DFT results

Q: What does vdW-DF3-opt1 give for LaInH6 (space group R-3m)?
A: The lowest ω_opt(Γ) (< 0 if imaginary) is 103.5 cm^-1.

Task: estimate the MACE-MPA-0 (machine-learned potential) result for tetragonal Pt₂VLi (space group P4/mmm).
Answer: lowest ω_opt(Γ) (< 0 if imaginary) 71.40 cm^-1

Q: What does Stillinger-Weber (force field) give for tetragonal ZnHg₂Cd₂Se₅ (space group I4̄m2)?
A: The lowest ω_opt(Γ) (< 0 if imaginary) is 41.55 cm^-1.

Q: What does PBEsol give for tetragonal SnFe₂Si (space group P4/mmm)?
A: The lowest ω_opt(Γ) (< 0 if imaginary) is 134.6 cm^-1.